Within PBE+D3(BJ), VW2NbS8 (vanadium tungsten niobium sulfide) (Pmm2) (+1.6% equibiaxial strain in (010), other strain components zero) is found to have a DOS within ~0.4 eV of EF of 0.293 states/eV per atom, a spin polarisation in the vicinity of the Fermi level of -18.66 %, a maximum local spin moment of 0.787 μ_B, a total energy per atom referenced to zero strain of 7.195 meV per atom and a mean biaxial stress (tension positive) of 4.022 GPa.

BeCd3S2Se2 (P3m1) (biaxial ε∥ = -0.5%, (11-20) plane) was studied in HSE06@PBE, where its calculated VBM–CBM gap equals 1.82 eV.

Within r2SCAN, NiAs-type MoN (P63/mmc) (+0.5% biaxial strain in the (0001) plane) is found to have a DOS within ~0.2 eV of EF of 0.439 states/eV per atom and a mean Fermi velocity ⟨vF⟩ of 7.306 10⁵ m/s.

InGa2As3 (indium gallium arsenide) (P3m1) (biaxial ε∥ = -0.8%, (10-10) plane) was studied in PET-MAD-S 1.6+D3(BJ) (machine-learned potential) (remark: without LO-TO splitting), where its highest phonon wavenumber at q = 0 (without LO–TO splitting) equals 262 cm^-1.

tetragonal LaC2 was studied in PBEsol, where its DOS within ~0.2 eV of EF equals 0.326 states/eV per atom, its mean Fermi velocity ⟨vF⟩ equals 7.484 10⁵ m/s, its Drude plasma energy ħω_p averaged over directions equals 5.815 eV, its intraband plasma energy for polarisation parallel to the basal plane equals 5.426 eV, its c-axis Drude plasma frequency equals 6.523 eV and its ρ × λ (directional average) equals 12.16 10⁻¹⁶ Ω m².

Cs2LiInCl6 (cesium lithium indium chloride) (Fm-3m) was studied in HSE06@PBE, where its calculated VBM–CBM gap equals 4.06 eV.

Li2PtO2 (lithium platinum oxide) (Immm) was studied in PBEsol, where its θD from elastic constants equals 373.0 K.

KCuTiN2 (potassium copper titanium nitride) (P-4m2) (biaxial ε∥ = +0.5%, (001) plane) was studied in LDA, where its hole effective mass mh* harmonically averaged over directions equals 1.377 m0.

L12 Au3Ni (Pm-3m) (at 4 GPa) was studied in PET-OMat-S (machine-learned potential) (remark: without LO-TO splitting), where its highest phonon wavenumber at q = 0 (without LO–TO splitting) equals 172 cm^-1.

Within PBEsol, cubic NbC (at 3 GPa) is found to have a DOS within ~0.2 eV of EF of 0.355 states/eV per atom, a mean Fermi velocity ⟨vF⟩ of 8.243 10⁵ m/s, a Drude plasma energy ħω_p averaged over directions of 7.647 eV and a ρ × λ (directional average) of 7.003 10⁻¹⁶ Ω m².

CuRh2Se4 (Fd-3m) (at 20 GPa) was studied in PBEsol, where its DOS within ~0.4 eV of EF equals 0.394 states/eV per atom.

Mg2STe (P3m1) (-2% biaxial strain in the (0001) plane) was studied in SevenNet-0 (machine-learned potential), where its total energy per atom referenced to zero strain equals 5.147 meV per atom and its mean biaxial stress (tension positive) equals -1.489 GPa.

Within PBEsol+U, MgTiO3 (magnesium titanium oxide) (R-3) (in the MnTiO3 lattice) (remark: doubtful) is found to have an electron effective mass of 3.44 m0.

Ir7Pt (Cmmm) (-1.2% biaxial strain in the (010) plane) was studied in PET-OMAD-S (machine-learned potential), where its average volume per atom equals 13.9 Å3/atom.

TiSnS4 (titanium tin sulfide) (P-3m1) (biaxial ε∥ = +2.4%, (0001) plane) was studied in optB86b-vdW (remark: without LO-TO splitting), where its highest phonon wavenumber at q = 0 (without LO–TO splitting) equals 349 cm^-1.

Within HSE06, S (P3221) (+3% uniaxial strain along [1-100]) is found to have a calculated VBM–CBM gap of 2.79 eV. Measurements on unstrained S (Fddd) find a band gap of 2.65 eV (298 K).

cementite-type Cr3C was studied in PBEsol, where its calculated VBM–CBM gap equals 0.00 eV.

Sn2C5Si (R3m) was studied in r2SCAN, where its average volume per atom equals 12.4 Å3/atom.

Within PBEsol, marcasite-type FeP2 (Pnnm) is found to have a calculated Eg (direct) of 0.639 eV.

Pb3HfZr2O9 (Cmmm) was studied in HSE06@PBE, where its calculated Eg (direct) equals 3.523 eV.

ordered Si0.5Sn0.5 (Cm) (biaxial ε∥ = +1%, (001) plane) was studied in PBEsol, where its unit-cell parameter a equals 16.89 Å, its unit-cell parameter b equals 4.606 Å, its lattice parameter c equals 8.595 Å, its volumetric mass density equals 5.732 g/cc, its average nearest-neighbor distance ⟨dNN⟩ equals 2.663 Å and its shortest Si nearest-neighbour distance equals 2.456 Å.

NaSb (sodium antimonide) (P6_3/mmc) (initial structure: wurtzite) was studied in SevenNet-l3i5 (machine-learned potential), where its energy relative to the P21/c phase equals 641.0 meV per atom.

RbBSe3 (P2_1/c) (+1.6% equibiaxial strain in (100), other strain components zero) was studied in r2SCAN+D3(BJ), where its hole effective mass mh* harmonically averaged over directions equals 1.354 m0.

Within PBEsol, Zr2VN3 (zirconium vanadium nitride) (C2/m) (+2% equibiaxial strain in (001), other strain components zero) is found to have a magnetic moment of 0.00 Bohr magnetons per atom.

Within PBE, Z-phase NbCrN (biaxial ε∥ = -1.2%, (001) plane) is found to have a DOS within ~0.2 eV of EF of 0.356 states/eV per atom, a total energy per atom referenced to zero strain of 7.495 meV per atom and a mean biaxial stress (tension positive) of -8.932 GPa.

Within MACE-MPA-0 (machine-learned potential), Sn3SSe2 (P-3m1) (on the lattice of Pb3SSe2) is found to have a bulk elastic modulus of 33 GPa.

Within PBE, an ultrathin sheet of GeYSbTe4 (remark: doubtful) is found to have a workfunction of 3.63 eV.

Within r2SCAN, CaF2-type CoSi2 (biaxial ε∥ = -1%, (001) plane) (remark: without LO-TO splitting) is found to have a highest phonon wavenumber at q = 0 (without LO–TO splitting) of 356 cm^-1.

Within MACE-MPA-0 (machine-learned potential), NaBiHf2O6 (sodium bismuth hafnium oxide) (R3) (remark: without LO-TO splitting) is found to have a highest phonon wavenumber at q = 0 (without LO–TO splitting) of 756 cm^-1.

Within PET-OMat-S (machine-learned potential), MnPdCo2 (P4mm) is found to have an average volume per atom of 12.6 Å3/atom.

Within GFN1-xTB (tight binding), ordered Zr0.25Ti0.75O2 (P-4m2) (-3.6% equibiaxial strain in (110), other strain components zero) is found to have a total energy per atom referenced to zero strain of 26.64 meV per atom and a mean biaxial stress (tension positive) of -11.73 GPa.

Within HSEsol, tetragonal perovskite PbTiO3 is found to have a calculated VBM–CBM gap of 3.23 eV.